monoclinic ordered As2Te1.5S1.5 (Cm, #8); hybrid DFT (HSE06); calculated bandgap energy 0.9 eV
tetragonal nickel rhodium arsenide (NiRhAs) (P4mm, #99); DFT (r2SCAN); calculated bandgap energy 0.0 eV